First-principles data

Within SevenNet-l3i5+D3(BJ) (machine-learned potential), O at the F position (next to 2 Cd) in Cd1 F6 Mg1 Rb2 [P4/mmm, No. 123] (substitution level 1/18) is found to have a substitution energy of 3.96 eV. The (10-10) surface of MgZnSSe [P63mc] (3.5 Å film) was studied in HSE06 hybrid DFT, where its calculated band gap equals 3.86 eV. Within r2SCAN-L, SnSb2Te4 [R-3m] is found to have a calculated widest gap near the Fermi level of 0.398 eV and a calculated gap between filled and empty levels of 0.398 eV. C2 Ga2 Mo1 Ta3(11-20) [P3m1, No. 156] (4.6 Å thick film) was studied in HSE06 hybrid DFT, where its work function equals 3.80 eV.